Calculations on Fe on Si's site in 3C-SiC in F-43m (3C polytype, charge +2, spin 1, about Td symmetry, nucleus: C with 4 Si at 1.88 to 1.90 Å, 4.74 Å from the atom with the most spin, mean of 12 alike) with PBEsol on HSE06 geometries (remark: may be spin-contaminated) yield a ¹³C Fermi contact term a of 0.75 MHz, a ¹³C anisotropic hyperfine parameter b (A∥ = a + 2b) of -0.22 MHz and an atomic spin population (Voronoi partitioning) of 0.000 electrons.